Calculated properties

Q: What does r2SCAN give for an In atom (bonded to 6 O; 3.73 Å from the defect) at interstitial H (charge -1; as H on metal; nearest metals In at 1.8 Å, In at 1.9 Å, In at 2.1 Å, Zn at 3.1 Å and In at 3.4 Å) in amorphous indium zinc oxide with an atomic In:Zn ratio of 5:1 (remark: not checked against measurements; a learned potential made the glass; the structure isn't a minimum in HSE06; usually not the lowest form at this charge; without the cell's charged background, about 0.2 eV higher per unit of positive charge; with the core hole its sign may differ)?
A: The In 1s XPS binding energy shift (initial-state approximation) referenced to the mean of all In sites in the defect-free film is 0.16 eV and the initial-state ΔBE(In 1s) vs. the same atom without the defect is 0.01 eV.